DFT results

With HSE06 on r2SCAN geometries, we obtain for an In atom (bonded to 6 O; to 5 O without the defect; 3.63 Å from the defect) at an O vacancy (charge +2; the missing O was bonded to 5 Zn; nearest metals Zn at 2.0 Å, Zn at 2.1 Å, Zn at 2.1 Å, Zn at 2.5 Å and Zn at 2.5 Å) in amorphous In-Zn-O with In:Zn = 1:2 (remark: such values missed their lab check, which had only other elements; a learned potential made the glass; includes a lasting rearrangement of the glass) a quadrupole coupling C_Q of ¹¹⁵In of -108 MHz.
With PBEsol on r2SCAN geometries, we obtain for rhodium diffusion via vacancies in NbSi2 (niobium disilicide) in P6222, No. 180 (substitutional on the Nb site, paired with V_Nb) (remark: not checked against measurements; an upper bound; activation energies built on it missed their lab check) a migration barrier (along [001]) of 4.97 eV, a upper bound on the migration barrier (in all three dimensions) of 5.09 eV and a top of the highest hop in which the guest moves (above the lowest guest-vacancy pair) of 4.02 eV.
Calculations on an O vacancy close to the o-HfO2(100)/a-SiO2 heterointerface (distance to interface 2 = 3.3 Å, in a-SiO2, Si coordination number 2) with HSE06 hybrid DFT (remark: one site in one model) yield a net spin moment (charge state +1) of 1 μB, a shortest distance across the vacancy, Si-Si (charge state +1) of 2.97 Å and a largest Hirshfeld spin of one atom, on Si (charge state +1) of 0.33 μB.
Calculations on Ba on Hf's site next to Nb on Hf's site in monoclinic HfO2 in P21/c (charge 0, spin 1/2, about C1 symmetry, nucleus: O with 1 O at 2.04 Å and 4 Hf at 2.13 to 2.77 Å, with the most spin) with HSE06 hybrid DFT (remark: this charge is never the stable one) yield a principal ¹⁷O hyperfine value (smallest in size) of 3.99 MHz, a principal ¹⁷O hyperfine value (middle in size) of 5.59 MHz, a principal ¹⁷O hyperfine value (largest in size) of -258 MHz and a core-polarization part of the isotropic ¹⁷O hyperfine coupling of 75.5 MHz.
With ωB97M-V/SMD//B3LYP-D4, we obtain for the aqueous cleavage of the Si-O bond of Si(CH3)(OH)2-OH (a cluster model of a low-k organosilicate) by OH⁻ (extra explicit waters: 3, etchant: 1 M, mechanism: associative) (remark: this method missed its lab check) an electronic energy of the reactant complex relative to the separated reactants of -78.7 kJ/mol, an electronic energy of the first transition state relative to the separated reactants (Si-O forms) of -26.5 kJ/mol, an electronic energy of the intermediate relative to the separated reactants (adduct) of -47.7 kJ/mol, an electronic energy of the second transition state relative to the separated reactants (Si-O breaks) of -26.2 kJ/mol and an electronic energy of the product complex relative to the separated reactants of -78.4 kJ/mol.
Calculations on Si-O bond breaking by HF(aq) plus H3O⁺(aq) in SiO2 modeled as a Si(OSiH3)2F-OSiH3 cluster (3 additional explicit water molecules, 1 M preassociated etchant, associative pathway) with r2SCAN-D4/SMD//B3LYP-D4 (remark: this method missed its lab check) yield a Gibbs energy of the third intermediate relative to the separated reactants (adduct, 25 °C) of 54.3 kJ/mol.
With r2SCAN on HSE06 geometries, we obtain for Pd_Si in 4H-silicon carbide (polytype: 4H, defect charge: +1, total spin: 1/2, Si site: hexagonal, approx. defect point group: C3v) a net spin on all the C atoms of 0.64 electrons, a net spin on all the Pd atoms of 0.26 electrons and a net spin on all the Si atoms of 0.10 electrons.
With optB88-vdW//rev-vdW-DF2, we obtain for the reaction SiH* → H* + Si* on Si-terminated Mo3Si(110) precovered with 4.4 Cl per nm² (1.35 nm² surface supercell) (remark: the same calculation in rev-vdW-DF2 missed its lab check on clean surfaces' barriers; the clean surface's value is doubtful) an energy of the transition state less that on the clean surface, both relative to the gas of -0.06 eV.
With harmonic transition-state theory on rev-vdW-DF2, we obtain for the elementary step CoCl2(ads) + H(ads) → CoCl(ads) + HCl(ads) on Si-terminated CoSi2(111) at a precoverage of 10.8 H nm⁻² (1.12 nm² surface supercell) (remark: this method missed its lab check on clean surfaces' barriers; the layer rearranges into a higher form than its reference, and a lower one may exist; the barrier may be too low, as DFT didn't follow the whole path) a log10 of the forward rate constant in s⁻¹ (200 °C, per site at unit coverages) of -1.4, a log10 of the forward rate constant in s⁻¹ (300 °C, per site at unit coverages) of 1.2, a log10 of the forward rate constant in s⁻¹ (400 °C, per site at unit coverages) of 3.1 and a log10 of the backward rate constant in s⁻¹ (300 °C, per site at unit coverages) of 8.1.
Calculations on interstitial Mn in a-SiCN:H with 39 at.% H (charge state +1, EF at midgap, averaged over the lowest-energy site of each cell) with r2SCAN+rVV10 on r2SCAN geometries (remark: not checked against measurements; the glass is a bond-switching model) yield a solution energy (against bulk Mn) of 2.02 eV and a solution energy (against a free Mn atom) of -1.43 eV.
Calculations on P_O in MgZnO2 in Pmc21, No. 26 (ordered alloy, Wyckoff position 2a, neighbors: 2 Mg + 2 Zn, mean distance 1.98 Å) with r2SCAN with HSE06 band edges (remark: a charge may not be stable; an unsure finite-size correction; the host's gap may be too narrow; this method missed its lab check) yield a transition level above valence band (+7/+5) of 0.03 eV and a transition level below conduction band (+7/+5) of 3.84 eV.
Calculations on interstitial O near the interfaces of ZrO2 over SiO2 on Si(001) (defect 0.9 Å deep in amorphous SiO2 from its interface (no. 1) with the top surface of (001)-oriented Si, bonding to 2 Si at net charge +1 and 2 Si at -2) with r2SCAN meta-GGA (remark: one site in one model; a metastable level in HSE06; its rebonding leaves an atom further out short of a bond; the defect moves or rebonds away from this site; not converged with the cell's size; the same calculation in HSE06 missed its lab check) yield a transition level above valence band of Si (0/-1) of 0.58 eV.
Calculations on the band of the antisymmetric deformation of CH3 bonded to N (12 modes per cell) at the reacting site before the step O-Mo(NMe2)3* → O-MoH(NMe2)2* + MeN=CH2 (earlier: Mo(NMe2)4 binds at O-H and loses NMe2 as HNMe2) on OH-terminated α-cristobalite SiO2(101) with 4.9 single Si-OH groups per nm² (1.6 nm² supercell) with rev-vdW-DF2 (remark: not checked against measurements) yield an infrared intensity (per cell, field normal to the surface) of 21 km/mol.
Calculations on W_i in InAl3As4 in P-43m, No. 215 (chemically ordered alloy) with r2SCAN with HSE06 band edges (remark: a lower state may be missing; a charge may not be stable) yield a highest stable charge of 3 e.
Calculations on the reaction Ga(CH3)3(g) + NH2* → NH(Ga(CH3)2)* + CH4(g) (exchange with a surface group; the two bonds swap partners) at a surface In atom on InN(0001) with co-adsorbed H on surrounding sites (0.75 ML H coverage, H on an adjacent In, 1.30 nm² surface cell) with r2SCAN+rVV10 (remark: other bonds change too; the surface rearranged as it relaxed) yield a Bader charge of the reacting N atom at the transition state of -1.40 e, a Bader charge of the reacting H atom at the transition state of 0.37 e, a Bader charge of the reacting Ga atom at the transition state of 1.45 e and a Bader charge of the reacting C atom at the transition state of -0.44 e.
With harmonic transition-state theory on r2SCAN+rVV10//rev-vdW-DF2, we obtain for the surface step SiH2N(C(CH3)(NCH3))(CH3)* → Me-amd* + SiH2* on the Ni/Si-terminated NiSi(010) surface (axes b < a < c) (Me-amd: N,N'-dimethylacetamidinate) (remark: the same calculation in rev-vdW-DF2 missed its lab check on barriers) a log10 of the forward rate constant in s⁻¹ (200 °C) of 8.0, a log10 of the forward rate constant in s⁻¹ (300 °C) of 8.9, a log10 of the forward rate constant in s⁻¹ (400 °C) of 9.5 and a log10 of the backward rate constant in s⁻¹ (300 °C, per site at unit coverages) of 0.7.